Compound & Symmetry & Functional & m*$_{DOS}$,h [m_0] & Effective density of states at the valence band edge at room temperature [per cm³] & Splitting between the top valence band and the next same-spin band [eV] \\
\hline
monoclinic Bi$_2$FeO$_7$Se$_2$Cl$_3$ & P2$_1$/m & r²SCAN+U+rVV10 & 3.9 & 1.9e+20 & 0.02 \\
Mn2TeS6 & C2/m & r²SCAN+rVV10 & 1.6 & 5.3e+19 & 0.04 \\